DFT results

[optB88-vdW//rev-vdW-DF2] surface reaction Al(CH3)2* + ZrF4* → Al(CH3)2F* + ZrF3* on an Al-terminated (110) slab of D0_23 ZrAl3 (remark: the same calculation in rev-vdW-DF2 missed its lab check; the saddle has no imaginary mode on a rigid slab): ΔE‡ from the separately adsorbed reactants = 0.62 eV
[HSE06] carbon (space group Fd-3m), pair made of Ge at a substitutional site and Be at a substitutional site, charge -1, spin 1/2, about C3v symmetry, nucleus: Ge with 3 C at 1.80 Å and 1 Be at 1.88 Å, part of the defect and with the most spin: e²qQ/h of ⁷³Ge = 7.98 MHz, η_Q = 0.00, Voronoi spin population of the atom = 0.275 electrons, s-orbital spin population in the atom's PAW sphere = 0.082 electrons, p-orbital spin population in the atom's PAW sphere = 0.240 electrons
[ωB97M-V//r2SCAN+rVV10] ZnF2(110) with one added ZnF2 unit, reaction Zn(PMe3)* + 2 F* → ZnF2(PMe3)(g) at the added Zn atom (originally bonded to 5 F), 1.65 nm² cell (remark: not checked against measurements; a state may be metastable): energy change on desorption of the etch product = 3.29 eV
[r2SCAN ΔSCF on r2SCAN+rVV10 geometries] α-quartz SiO2(0001) with 9.7 geminal silanols per nm², C atom (in C4H12N, which has no bond to the surface; bonded to 3 H and C; one of 2 alike) of reacted HNEt2 (turned into C4H12N (with H from the slab, with no bond to the surface)), coverage 0.70 per nm² (remark: its lab check passed, but had no case like this; other products may be lower): C 1s core-level binding energy (CLBE, from the surface's pre-adsorption vacuum level, aligned to one measured peak) = 291.02 eV
[r2SCAN-D4/SMD//B3LYP-D4] aqueous cleavage of the Si-O bond of Si(C(CH3)3)(OH)2-OSiH3 (a cluster model of a low-k film or a silane's monolayer) by HF with H3O⁺, 3 more waters included explicitly, 1 mol dm⁻³ etchant with its components already associated, proceeds associatively (remark: this method missed its lab check): ΔG of the product complex vs. separated reactants (25 °C) = 8.8 kJ/mol
[PBE0-D3(BJ)//ωB97X-D3(BJ)] gaseous Hf(iPr)(NMe2)3, name: tris(dimethylamido)(isopropyl)hafnium (remark: not checked against measurements; the ion is at best metastable): adiabatic electron affinity (EA_a) = -0.56 eV, anion VDE = 0.37 eV
[HSE06 ΔSCF on r2SCAN geometries] amorphous Ga-Zn mixed oxide with a molar Ga-to-Zn ratio of 1:1, Ga atom (neighbours O at 1.81, 1.82 and 1.93 Å; H at 1.65 Å; nearest metal Zn at 3.00 Å; 1.65 Å from the defect) at an O vacancy holding two H (charge +2; as one H on metal and a hydroxyl; the missing O was bonded to 1 Ga and 2 Zn; nearest metals Ga at 1.7 Å, Zn at 2.1 Å, Zn at 2.1 Å, Zn at 2.9 Å and Zn at 3.8 Å) (remark: not checked against measurements; a learned potential made the glass; without the cell's charged background, about 0.2 eV higher per unit of positive charge): core-electron binding energy shift ΔCEBE of Ga 2p from the Ga mean in the defect-free film = 0.63 eV
[r2SCAN+rVV10] hydroxylated monoclinic HfO2(001) surface (7.6 bridging OH/nm²), F atom (bonded to C; F-C 1.32 Å; one of 2 alike) of intact adsorbed hexafluoroacetylacetone (enol), coverage 0.95 × 10¹⁴ cm⁻² (remark: at best metastable, as a reacted form is lower): height z (z = 0 at the top heavy atom of the adsorbate-free surface) = 1.9 Å
[HSE06 on r2SCAN geometries] amorphous multicomponent oxide with In, Ga and Zn cations in a mole ratio of 3:2:1, Ga atom (bonded to 4 O; 2.52 Å from the defect) at interstitial H (charge -1; as a hydroxyl; nearest metals Ga at 2.4 Å, Ga at 2.5 Å, Zn at 2.5 Å, In at 2.7 Å and In at 2.7 Å) (remark: such values missed their lab check; a learned potential made the glass; it may ionize in a larger cell; metals trap two of the electrons, and in HSE06 such forms are almost never as stable as charge +1): quadrupole interaction constant C_Q of the ⁷¹Ga nucleus = 19.2 MHz
[r2SCAN+rVV10//rev-vdW-DF2] solid Zn(C11H11N2)2 (C11H11N2 has SMILES Cc1cc(C)c(-c2ccccn2)[n-]1), molecular solid, P-1, 4 f.u. per primitive cell (remark: the same calculation in rev-vdW-DF2 missed its lab check on differences between like compounds): ΔE_sub (static, no vibrations) = 162.5 kJ/mol, enthalpy of sublimation at 298 K, estimated as the static sublimation energy minus 2RT = 157.6 kJ/mol
[harmonic transition-state theory on r2SCAN+rVV10//rev-vdW-DF2] HI(ads) → H(ads) + I(ads) on the Mo/Si-terminated (110) surface of the tetragonal phase of MoSi2 (remark: the same calculation in rev-vdW-DF2 missed its lab check on barriers): log10 of the forward rate constant in s⁻¹ at 200 °C = 11.3, log10 of the forward rate constant in s⁻¹ at 300 °C = 11.6, log10 of the forward rate constant in s⁻¹ at 400 °C = 11.7, log₁₀(k_−1/s⁻¹), reverse step, per site with θ = 1 for each reacting adsorbate, T = 300 °C = 0.8, base-10 logarithm of the reactive sticking coefficient at 300 °C = 0.0
[r2SCAN+rVV10] a free-standing (001) film of 6 cation layers cut from polar orthorhombic (Pca21) ZrO2, polar axis c, 1×2 cell, with 2 × (OH⁻ added on the positive face and H⁺ added on the negative face), doped with 1 N for O and 1 F for O per 53 Å² cell, dopants in the outermost cation layer at the polarization's negative face (remark: not checked against measurements): minimum N–F distance = 2.96 Å, avg. bond-vector change (far from dopants) = 0.01 Å
[r2SCAN+rVV10] β-Si3N4(0001) with 6.0 NH2 and 6.0 NH per nm², loss peak (mostly the symmetric N-H stretch of hydrogen-bonded NH2 bonded to Hf and Si) in the infrared difference spectrum (after less before, reacting groups only, field normal to the surface, 20 cm-1 line width) of the step N-H* + N-HfCl3* → (N)2HfCl2* + HCl (earlier: HfCl4 binds at N-H and loses Cl as HCl), 1.5 nm² cell (remark: not checked against measurements; the product may have lower forms): integrated IR intensity of a single line as high as the loss peak, per cell = 12 km/mol
[ωB97M-V//ωB97X-D3(BJ)] gas-phase conversion of TaCl5 to Ta(PH2)Cl4 via protonolysis by PH3 with release of HCl (remark: this method missed its lab check on transition metals' reaction enthalpies): enthalpy change of the reaction at 298 K = 84.3 kJ/mol, reaction Gibbs free energy (T = 100 °C, p = 1 bar) = 82.0 kJ/mol, reaction Gibbs free energy (T = 200 °C, p = 1 bar) = 81.1 kJ/mol, reaction Gibbs free energy (T = 300 °C, p = 1 bar) = 79.9 kJ/mol, reaction Gibbs free energy (T = 400 °C, p = 1 bar) = 78.6 kJ/mol
[ωB97M-V with measured sublimation enthalpies and rev-vdW-DF2's formation energy of the solid] reaction 10 Ti(CH3)Cl3(g) + 2 SiHCl3(g) + 4 H2(g) → TiSi2(s) + 9 TiCl4(g) + 10 CH4(g) (remark: this method missed its lab check): ΔH_r at 298 K = -9.07 eV
[r2SCAN] quicklime (space group Fm-3m), sheared along [11-2] on (111), cell otherwise free to relax (remark: past the first instability in r2SCAN): minimum eigenvalue of the acoustic tensor at 21% shear strain = 25.5 GPa, minimum eigenvalue of the acoustic tensor at 35% shear strain = -5.2 GPa
[r2SCAN] isolated Mo atom dissolved in a-SiOₓ of composition x = 1.75, cell average, taking the minimum-energy configuration from each cell (remark: not checked against measurements; the glass is a bond-switching model): transition level ε(+2/+1) measured from the VBM = 0.71 eV, transition level ε(+1/0) measured from the VBM = 2.14 eV
[r2SCAN] InSb:Se (F-43m, N_Se = 9.0×10²⁰ cm⁻³, 6.25% of Sb sites), neutral dopants in a periodic supercell, lattice constants fixed at the undoped r2SCAN+rVV10 values, without SOC (remark: the same calculation in HSE06 missed its lab check; the sampled k-points may miss some valleys): electron effective mass from the plasma frequency = 0.219 m_e, unscreened plasma energy ħω_p = 2.38 eV
[HSE06-D3(BJ)//r2SCAN+rVV10] GaN(10-10) with each topmost Ga capped by one NH2 and each topmost N by one H, etch step *Ga + *NH + HF(g) + NH3(g) → *Ga-F + *NH-H + NH3(g) (HF splitting its H-F bond over Ga and NH, with NH3 as the proton's relay), simulation cell of 0.99 nm² (remark: not checked against measurements; other bonds change too): ΣE(isolated products) − ΣE(isolated reactants) = 0.07 eV, reaction energy ΔE_r (free reactants to adsorbed products, desorption excluded) = -0.72 eV, desorption energy of the gas-phase product = 0.79 eV
[r2SCAN+rVV10] isolated Al(ads) on biaxially strained Co(0001) (ε = −1.5%, compressive) (remark: not checked against measurements): lowest hopping diffusion barrier = 0.149 eV
[HSE06 on r2SCAN geometries] In2O3 (Ia-3) with B on 6.25% of the In sites (1.9×10²¹ cm⁻³), periodic array of neutral dopants, site beside 6 O, at the undoped r2SCAN lattice, site symmetry 1, no spin-orbit coupling (remark: not checked against measurements; another form is close in energy, and other methods may prefer it): doping-induced shift of the lowest VBM-derived level = -0.042 eV, share of the valence-band-edge spectral weight in the lowest split level = 12 %, doping-induced shift of the second-lowest VBM-derived level = 0.069 eV, spectral weight of the second-lowest sublevel of the split valence band edge = 39 %, doping-induced shift of the third-lowest level into which the valence band edge splits = 0.231 eV, third-lowest split VB-edge level spectral weight = 10 %
[HSE06 on r2SCAN geometries] amorphous multicomponent oxide with In, Ga and Zn cations in a mole ratio of 2:3:1, Ga atom (bonded to 5 O at 1.88 to 2.10 Å), defect-free, melt-quenched sample 4 (remark: such values missed their lab check; a learned potential made the glass): quadrupole interaction constant C_Q of the ⁷¹Ga nucleus = 20.2 MHz
[HSE06] O vacancy near the interface of m-ZrO2(001) on a-SiO2, 3.5 Å into the monoclinic ZrO2 from interface 2, at a site bonded to 3 Zr, Fermi level at the VBM of monoclinic ZrO2, against O2 molecules (remark: one site in one model; a nearby site is lower; a lower state of another sort isn't counted; not checked against measurements): formation energy of the defect with charge q = +1 = 2.15 eV
[r2SCAN] Ag-doped Σ13 (31-40)[0001] symmetric tilt grain boundary in hcp Ru, solute coverage of one atom per 0.83 nm² (remark: only its sign was checked against measurements; the host has moments that may be an artifact): Rice-Wang embrittlement energy per solute atom, signed negative for embrittlers and positive for cohesion enhancers, solute at its lowest-energy site on either fracture surface = -1.35 eV, solute-induced change in work of separation, with the solute at its most stable site on either fracture surface = -0.26 J/m2